compound  symmetry  system  method  result
tetragonal Sr$_{2}$NiO$_{2}$Cl$_{2}$  I4/mmm  NSP calculation  LDA  density of states within about 0.4 eV of the Fermi level 0.635 states/eV per atom
orthorhombic In$_{6}$N$_{3}$P$_{2}$As  Pmm2  -  r2SCAN  density of states within about 0.4 eV of the Fermi level 0.168 states/eV per atom
rhombohedral VMnCo$_{4}$Ga$_{2}$  R-3m  -  r2SCAN  density of states within about 0.4 eV of the Fermi level 0.566 states/eV per atom; spin polarisation near the Fermi level 28.64 %; largest spin moment on one atom 3.308 μB
monoclinic Ca$_{8}$Ni$_{3}$Pt  Pm  -2.4% uniaxial strain parallel to [001]  LAK  density of states within about 0.4 eV of the Fermi level 0.692 states/eV per atom